Computed values

In5AlP4Sb2 (Cm), +1% uniaxial strain along [010] by r2SCAN -> strain energy per atom 0.708 meV atom⁻¹, uniaxial tensile stress (negative in compression) 0.825 GPa